When a 2D form of manganese phosphorus triselenide (MnPSe3) (#12) (1-layer-thick film) is calculated with rev-vdW-DF2, the magnetic moment is 0.91 μB/atom.

We ran GGA-PBEsol on the point defect Zr_Ti in cubic perovskite barium titanate (sublattice concentration 1/8) and found that its unit-cell edge length a is 4.011 Å, its ⟨d⟩ from the doped site to its 6 NNs is 2.077 Å and its ΔV/V (per-atom volumes) is 2.033 %.